Simulation summary

the reaction (CH3)2NNH2* → CH3N(CH2)NH2* + H* on Ru(0001) precovered with 2.5 acac per nm², 1.59 nm² cell, acac: acetylacetonate by harmonic transition-state theory on RPBE//rev-vdW-DF2 (remark: any barrier to entering the layer is left out; may be too fast, as any rise to the separated fragments isn't counted) → log10 of the reactive uptake coefficient at 300 °C, excluding site blocking by the layer -12.7
reaction Rh(EtCp)(cod)* → Rh(EtCp)* + cod* on Rh(211) precovered with 11.2 H per nm², 1.78 nm² cell, cod: 1,5-cyclooctadiene by harmonic transition-state theory on RPBE//rev-vdW-DF2 (remark: the barrier may be too high, as the path starts above the reactants' lowest state; a lower path, on which other bonds change too, may exist; DFT didn't follow the whole path; may be too fast, as any rise to the separated fragments isn't counted) → log10 of the reactive uptake coefficient at 300 °C, excluding site blocking by the layer -31.9
the reaction BH3* → BH2* + H* on Mo(110) precovered with 2.3 (Cp) per nm², 1.75 nm² cell by harmonic transition-state theory on optB88-vdW//rev-vdW-DF2 (remark: the same calculation in rev-vdW-DF2 missed its lab check on clean surfaces' barriers; the barrier may be too high, as the path starts above the reactants' lowest state; any barrier to entering the layer is left out) → log10 of the reactive uptake coefficient at 300 °C, excluding site blocking by the layer 0.0
the reaction N2O* → NO* + N* on Ir(111) precovered with 3.1 acac per nm², 1.61 nm² cell, acac: acetylacetonate by harmonic transition-state theory on r2SCAN+rVV10//rev-vdW-DF2 (remark: the same calculation in rev-vdW-DF2 missed its lab check on clean surfaces' barriers; the layer has a lower arrangement that the search missed; the barrier may be far too high, as the path may not begin at the reactant's lowest pose; the search may have missed a lower arrangement of the layer) → log10 of the reactive uptake coefficient at 300 °C, excluding site blocking by the layer -2.9